the second intermediate in the aqueous cleavage of the Al-O bond of Al(OH)2(H2O)-OAl(OH)2(H2O) (a cluster model of Al2O3) by H2O2 (keeping its O-O bond) (3 further explicit waters, etchant at 1 mol/L, a path on which the metal first binds the new group; at this point: with the bond whole and a new group other than water on the metal) was studied in B3LYP-D4/C-PCM, where its r(Al–O_leaving) equals 1.897 Å. Within r2SCAN+rVV10 on r2SCAN geometries, an added Ir atom in a-Si3N4 (q = +2 e, Fermi level in mid-gap, arithmetic mean over the global-minimum sites of the cells) (remark: not checked against measurements; a learned potential made the glass; the guest binds to a flaw of the glass in some cells) is found to have a solution energy referenced to bulk Ir of 4.32 eV and a solution energy referenced to the isolated Ir atom of -3.25 eV. Within harmonic transition-state theory on r2SCAN+rVV10//rev-vdW-DF2, cleavage of fluorine from surface-bound SiFI3, with SiI3 and F both staying adsorbed, on CoSi2(111) terminated by silicon (remark: the same calculation in rev-vdW-DF2 missed its lab check on barriers; a lower path, on which other bonds change too, may exist; only an estimate, as no saddle converged; further bonds break past the saddle) is found to have a log10(k1/s⁻¹), forward step, T = 200 °C of -1.1, a log10(k1/s⁻¹), forward step, T = 300 °C of 1.3, a log10(k1/s⁻¹), forward step, T = 400 °C of 3.0, a common logarithm of the rate constant of the back reaction in s⁻¹ per site, at 300 °C and unit coverages of -7.1 and a log10 of the reactive uptake coefficient per gas-surface collision at T = 300 °C of -10.7. Within ωB97X-D3(BJ), gaseous IrS⁻ (triplet, anion of: iridium monosulfide) is found to have a ZPVE of 0.030 eV and an ω_harm of 477 cm-1. As measured, ZrAg (P4/nmm) has a = 3.471, c = 6.603 Å (B11). Within RPBE, B11 ZrAg in P4/nmm is found to have a lattice parameter a of 3.524 Å and a cell length c of 6.722 Å. Within optB88-vdW//r2SCAN+rVV10, MoCl5 adsorbed on a full inhibitor layer of acetic acid (bound by AcOH → C2H3O2* + ½ H2; 7.4 per nm²) on bare W(110) (1.48 nm² cell) (remark: not checked against measurements; the adsorbed precursor is ionized, so this holds only at about one per cell) is found to have a non-dissociative adsorption energy (negative if bound) of -1.68 eV. gaseous AlMe2⁻ (anion of: dimethylaluminium) was studied in ωB97M-V//ωB97X-D3(BJ), where its ground-state spin multiplicity (2S + 1) equals 1. Os2LaSi2 in I4/mmm, no. 139 (structure optimized with r2SCAN) was studied in PBEsol + Boltzmann transport with a constant mean free path (remark: the same calculation in r2SCAN missed its lab check; so anisotropic that a polycrystal's value can lie far from the mean), where its ordinary Hall coefficient for B ∥ a and ωcτ ≪ 1 at 295 K (RH < 0 for electrons) equals 2.10 ×10⁻¹⁰ m³/C, its initial slope dρ_H/dB of the ordinary Hall resistivity at 295 K for B ∥ c (negative if electron-like) equals 5.47 ×10⁻¹⁰ m³/C and its orientation-averaged normal Hall coefficient at 295 K (low field, negative for n-type conduction) equals 3.22 ×10⁻¹⁰ m³/C. Within DFT-r2SCAN, an O atom (neighbours Zn at 1.88 Å (which has 3 O), Ga at 1.89 Å (4 O), Zn at 2.07 Å (4 O), Zn at 2.09 Å (4 O); 2.21 Å from the defect) at an O vacancy (charge +2; the missing O was bonded to 2 Ga and 3 Zn; nearest metals Zn at 2.1 Å, Ga at 2.2 Å, Zn at 2.4 Å, Zn at 2.4 Å and Ga at 2.8 Å) in amorphous InGaZnO4 with a low mass density of 5.53 g cm⁻³ (remark: not checked against measurements; a learned potential made the glass; includes a lasting rearrangement of the glass; without the cell's charged background, about 0.2 eV higher per unit of positive charge; with the core hole its sign may differ) is found to have an initial-state O 1s core-level binding energy shift relative to the O average in the defect-free film of 1.12 eV and a change in the atom's initial-state O 1s binding energy on introducing the defect of 0.94 eV. Within r2SCAN+rVV10, halite-type GaN with antimony replacing 4.17% of the host cations (zero external stress, random alloy modelled by one Ga46Sb2N48 SQS) (remark: not checked against measurements; an electronic state is unsure) is found to have a lattice parameter a of 4.250 Å. an intermediate of the gas-phase reaction CoCp(CO)2 + Si(CH3)(OSiH3)3 → Co(CH3)(CO)2 + Si(OSiH3)3(cyclo[CHCHCHCHCH]) (singlet, whose only reacting bonds are the old Co-C and the new Co-C; second reactant: a molecular model of a methyl; surface modeled: a low-k organosilicate) was studied in PW6B95-D3(BJ)//ωB97X-D3(BJ) (remark: not checked against measurements), where its enthalpy minus the summed enthalpies of the isolated reactants, all at 298 K equals 199.3 kJ/mol. Within r2SCAN+rVV10, an unsupported (111) nanosheet comprising 5 cationic layers of orthorhombic Pca21-HfO2 (polar axis along c, 1 HCl adsorbed on each surface per 45 Å² cell) (remark: not checked against measurements) is found to have a percent change in the distance between cation planes 1 and 2 with respect to the bulk (counting from the positively polarized surface) of 0.6 %, a percent change in the distance between cation planes 2 and 3 with respect to the bulk (counting from the positively polarized surface) of 0.7 %, a percent change in the distance between cation planes 3 and 4 with respect to the bulk (counting from the positively polarized surface) of 1.1 % and a percent change in the distance between cation planes 4 and 5 with respect to the bulk (counting from the positively polarized surface) of 0.4 %. Nb-doped SnO2 (P42/mnm, 6.25% of Sn sites substituted, 1.7×10²¹ cm⁻³) (periodic dopants in charge state q = 0, undoped lattice parameters from r2SCAN, w/o SOC) was studied in HSE06 on r2SCAN geometries (remark: this method missed its lab check; other states lie between the host-like edges), where its calculated doped-minus-undoped band gap difference using the host-like band edges equals 0.246 eV. gaseous BN (name: boron mononitride) was studied in binary-encounter-Bethe (BEB) theory on Hartree-Fock orbitals with an ωB97M-V threshold (remark: not checked against measurements), where its Maxwellian electron-impact ionization rate coefficient at Te = 2 eV equals 5.2e-17 m³/s, its Maxwellian electron-impact ionization rate coefficient at Te = 3 eV equals 5.4e-16 m³/s, its Maxwellian electron-impact ionization rate coefficient at Te = 5 eV equals 4.1e-15 m³/s and its Maxwellian electron-impact ionization rate coefficient at Te = 10 eV equals 2.3e-14 m³/s. Within DFT-r2SCAN, the S_{C} defect in cubic diamond (C) (lowest-energy configuration for each charge state) is found to have a lowest diagonal component of the elastic dipole tensor in its principal axes, for charge state +1 and a Fermi level at the valence band edge (positive if it swells the crystal) of 18.8 eV, an intermediate principal value of the elastic dipole tensor (positive = expansive) for charge state +1, Fermi level at the VBM of 25.4 eV and a largest principal elastic dipole component, q = +1, Fermi level referenced to and set at the VBM (positive sign for lattice dilation) of 25.4 eV. Within DD-r2SCAN, Ni on Al's site in wurtzite AlN in P63mc (net spin 2 μB at charge -1 and 1 μB at charge -2) (remark: such values missed their lab check) is found to have a spectral width of the emission at T = 0 K (h⁺ capture, initial q = -2) of 0.53 eV.